Calculated properties

Ba2SiTe2S2 [P2_1/m, No. 11], temperature: 600 K
functional: r2SCAN+rVV10
median phonon MFP for thermal transport: 11 nm
v_median of heat-carrying phonons: 1.7 km/s
median lifetime of heat-carrying phonons: 5.7 ps

beta-zirconium nitride bromide, temperature: 600 K
functional: r2SCAN+rVV10
median phonon MFP for thermal transport: 24 nm
v_median of heat-carrying phonons: 2.9 km/s
median lifetime of heat-carrying phonons: 7.2 ps

AgIrCl6 [C2, No. 5], temperature: 300 K
functional: r2SCAN+rVV10
median phonon MFP for thermal transport: 14 nm
v_median of heat-carrying phonons: 1.4 km/s
median lifetime of heat-carrying phonons: 8.8 ps

GaSbO3 [R-3, No. 148], temperature: 300 K
functional: r2SCAN+rVV10
median phonon MFP for thermal transport: 190 nm
v_median of heat-carrying phonons: 3.2 km/s
median lifetime of heat-carrying phonons: 54 ps

kotoite-type nickel orthoborate, temperature: 600 K
functional: r2SCAN+U
median phonon MFP for thermal transport: 19 nm
v_median of heat-carrying phonons: 3.9 km/s
median lifetime of heat-carrying phonons: 5.0 ps

TeSe5 [C2], at 600 K
functional: r2SCAN+rVV10
median phonon MFP for thermal transport: 6.5 nm
v_median of heat-carrying phonons: 1.7 km/s
median lifetime of heat-carrying phonons: 3.7 ps

In2CrVO6 [R3, No. 146], temperature: 300 K
functional: r2SCAN+U
median phonon MFP for thermal transport: 76 nm
v_median of heat-carrying phonons: 3.3 km/s
median lifetime of heat-carrying phonons: 18 ps

CaAu2O4 [I4_1/a, No. 88], temperature: 300 K
functional: r2SCAN
median phonon MFP for thermal transport: 71 nm
v_median of heat-carrying phonons: 2.5 km/s
median lifetime of heat-carrying phonons: 28 ps

orthorhombic manganese germanium nitride, temperature: 600 K
functional: r2SCAN
median phonon MFP for thermal transport: 97 nm
v_median of heat-carrying phonons: 3.4 km/s
median lifetime of heat-carrying phonons: 27 ps

CdGa4As4Se [R3m], at 600 K
functional: r2SCAN
median phonon MFP for thermal transport: 24 nm
v_median of heat-carrying phonons: 2.1 km/s
median lifetime of heat-carrying phonons: 11 ps

layered Li2MnO3 [C2/m], at 600 K
functional: r2SCAN+U
median phonon MFP for thermal transport: 11 nm
v_median of heat-carrying phonons: 5.0 km/s
median lifetime of heat-carrying phonons: 1.9 ps

LaAgTe2 [P21/c], at 300 K
functional: r2SCAN+rVV10
median phonon MFP for thermal transport: 29 nm
v_median of heat-carrying phonons: 1.5 km/s
median lifetime of heat-carrying phonons: 16 ps

FePS [P2_1/c, No. 14], temperature: 300 K
functional: r2SCAN
median phonon MFP for thermal transport: 77 nm
v_median of heat-carrying phonons: 4.4 km/s
median lifetime of heat-carrying phonons: 20 ps

tetragonal lanthanum oxyfluoride, temperature: 600 K
functional: r2SCAN
median phonon MFP for thermal transport: 5.6 nm
v_median of heat-carrying phonons: 2.8 km/s
median lifetime of heat-carrying phonons: 2.1 ps

LaAuO3 [P21/m], at 300 K
functional: r2SCAN
median phonon MFP for thermal transport: 58 nm
v_median of heat-carrying phonons: 2.1 km/s
median lifetime of heat-carrying phonons: 25 ps

iron diarsenide [Pnnm, No. 58], temperature: 300 K
functional: r2SCAN
median phonon MFP for thermal transport: 50 nm
v_median of heat-carrying phonons: 2.9 km/s
median lifetime of heat-carrying phonons: 18 ps

SmBi2O4Br [P4/mmm, No. 123], temperature: 300 K
functional: r2SCAN
median phonon MFP for thermal transport: 41 nm
v_median of heat-carrying phonons: 2.1 km/s
median lifetime of heat-carrying phonons: 20 ps

Y3RuO6 [R-3, No. 148], temperature: 300 K
functional: r2SCAN
median phonon MFP for thermal transport: 71 nm
v_median of heat-carrying phonons: 3.6 km/s
median lifetime of heat-carrying phonons: 16 ps

VCoSi [F-43m, No. 216], temperature: 300 K
functional: r2SCAN
median phonon MFP for thermal transport: 65 nm
v_median of heat-carrying phonons: 4.0 km/s
median lifetime of heat-carrying phonons: 16 ps

Ba2Y3Si2O8F5 [Pba2, No. 32], temperature: 600 K
functional: r2SCAN
median phonon MFP for thermal transport: 10 nm
v_median of heat-carrying phonons: 2.4 km/s
median lifetime of heat-carrying phonons: 4.2 ps

Cs2RbPaSe4 [P2/m, No. 10], temperature: 300 K
functional: r2SCAN+rVV10
median phonon MFP for thermal transport: 3.6 nm
v_median of heat-carrying phonons: 1.2 km/s
median lifetime of heat-carrying phonons: 3.2 ps

β-Mn3Al9Si, temperature: 600 K
functional: r2SCAN
median phonon MFP for thermal transport: 14 nm
v_median of heat-carrying phonons: 4.1 km/s
median lifetime of heat-carrying phonons: 2.8 ps

MnPtSe4 [C2/m, No. 12], temperature: 300 K
functional: r2SCAN+rVV10
median phonon MFP for thermal transport: 55 nm
v_median of heat-carrying phonons: 2.1 km/s
median lifetime of heat-carrying phonons: 23 ps

In7RhGeO8 [F-43m], at 300 K
functional: r2SCAN
median phonon MFP for thermal transport: 74 nm
v_median of heat-carrying phonons: 2.9 km/s
median lifetime of heat-carrying phonons: 29 ps